Simulation summary

With HSE, we obtain for the point defect Zn$_{Al}$ in zinc-blende AlP in No. 216 (net charge -1 e) a Zn self-force constant (same in all directions) of 7.2 eV/Å².